First-principles data

F2 adsorbed on Ru(0001) precovered with 1 ML H in fcc hollows (coverage 0.99 per nm², reacted: split into HF (with H from the surface, unbound) and F (on Ru), 1 F-F bond opened) was studied in rev-vdW-DF2, where its shortest F_ads–H_surf bond distance equals 0.95 Å.